0.5 ML O(3-fold hollow)/Mo(110)-(2×1), surface Mo atom (bonded to 10 Mo, and to F of the adsorbate; 1.1 Å below the adsorbate-free surface's top heavy atom) beside reacted MoF6 (split into F4Mo (on Mo and O) and 2 × F (on Mo)), surface coverage 0.89 nm⁻² by RPBE ΔSCF on r2SCAN+rVV10 geometries (remark: its lab check passed, but had no case like this; other products may be lower) → binding energy of the Mo 3d5/2 photoemission line (zero at the Fermi level, calibrated using one measured line) 228.04 eV, Mo 3d5/2 CLS relative to the substrate component 0.14 eV